Simulation summary

| Crystal | Symmetry | System | Theory | Longest Ta bond length in the first coordination shell [angstrom] | Mean transverse strain ε$_{trans}$ [%] |
|---|---|---|---|---|---|
| tantala | Cmmm | ε_[010] = -1.5%, uniaxial | PBEsol | 2.167 | 0.425 |